r2SCAN+U+rVV10 predicts that AmMnI₆ [C2/m] has a volume of 39.9 Å3/atom.

DFT-r2SCAN gives Fe₂MnB₄ [Immm] a volume of 7.9 Å3/atom.

DFT-r2SCAN predicts that Ba3ScAl2O8 [C2/m] has a volume of 15.0 Å3/atom.

DFT-r2SCAN predicts that In₄ZnBa [Cmcm] has a volume of 27.0 Å3/atom.